## HfO2 (Pca21), (100) surface, 10.4 Å film
GGA-PBEsol results
surface energy per unit area: 1.66 J m-2

## In1 Sb1 (Imm2, #44), (100) slab, 8.4 Å film
GGA-PBEsol results
surface energy per unit area: 0.46 J m-2

## Al3 As1 P2 (Imm2, #44), (010) slab, 5.9 Å film
PBE+D3 results
remark: doubtful: it includes the strain energy of another functional's geometry
surface energy per unit area: 1.17 J m-2

## wurtzite InAs (P6_3mc, #186), (11-20) slab, 10.7 Å film
LDA results
surface energy per unit area: 0.60 J m-2
experiment: InAs (F-43m): surface energy = 0.43 J/m² (single crystal, (110) face, indentation)

## Mo1 W1 (Imma, #74), (010) slab, 6.7 Å film
GGA-PBE results
remark: doubtful: it includes the strain energy of another functional's geometry
surface energy per unit area: 3.19 J m-2

## W, (111) slab, 5.5 Å film
GGA-PBE results
remark: doubtful: it includes the strain energy of another functional's geometry
surface energy per unit area: 3.61 J m-2
experiment: W (Im-3m): mean surface energy = 2.9 J/m² (crystal-vapour)

## HfGa2-type TiAl2, (001) slab, 6.0 Å film
EAM (force field) results
surface energy per unit area: 1.08 J m-2

## WAl5 (P6322), (10-10) surface, 12.6 Å film
EAM (force field) results
surface energy per unit area: 1.40 J m-2